Computed values

At the revPBE level, VZr [Pm-3m] (remark: doubtful: it includes the strain energy of another functional's geometry) shows a mixing energy relative to V and Zr in the Im-3m structure of 114.4 meV atom⁻¹.